{"formula": "pristine iridium (111) substrate", "case": "surface Ir atom (bonded to 9 Ir, and to Ru of the adsorbate; level with the adsorbate-free surface's top heavy atom; one of 2 alike) beside reacted RuCp2 (split into C10H8Ru (on Ir) and 2 × H (on Ir)), adsorbed at an areal density of 0.98/nm²", "xc": "RPBE ΔSCF on r2SCAN+rVV10 geometries", "remark": "its lab check passed, but had no case like this; other products may be lower", "core-level Ir 4f7/2 binding energy (from the Fermi level, calibrated to one measured line) [eV]": 60.35, "core-level Ir 4f7/2 binding-energy shift (relative to the substrate's own line) [eV]": -0.46}